Simulation summary

Crystal & Space group & Method & Remark & Magnetic moment [μB/atom] \\
\hline
Li22Cu7Ge7Te4 & R3m & r2SCAN+rVV10 & - & 0.00 \\
Tm(OH)2Cl & Pnma & r2SCAN+D4 & 4f moments left out & 0.00 \\
Rb2Mo3O9(TeO3) & P31c & DFT (r2SCAN) & - & 0.00 \\
dysprosium cobaltite (DyCoO3) & R-3c & DFT (r2SCAN) & 4f moments left out & 0.00 \\
Ca2Cu9Zn8 & R-3m & DFT (r2SCAN) & - & 0.00 \\
CaIn4Sn4 & I4/mmm & DFT (r2SCAN) & - & 0.00 \\
MgPo & F-43m & DFT (r2SCAN) & - & 0.00 \\
MnGeO4 & Cmmm & hybrid DFT (HSE06) & - & 0.00 \\
Ho5In3Al & P63/mcm & DFT-PBEsol & 4f moments left out & 0.00 \\
LiPt2Be2 & I4/mmm & DFT (r2SCAN) & - & 0.00 \\
MgSb2Se2S2 & P63mc & r2SCAN+rVV10 & - & 0.00 \\
antimony(III) oxyfluoride (SbOF) & P4/nmm & r2SCAN+rVV10 & - & 0.00 \\
YHF2 & Pnma & DFT (r2SCAN) & - & 0.00 \\
La2MgSiO6 & R-3 & DFT-PBEsol & - & 0.00 \\
Pb2PoTe & R-3m & r2SCAN+rVV10 & - & 0.00 \\
Ru2OCl6 & C2/m & HSE06+D3 & - & 0.00 \\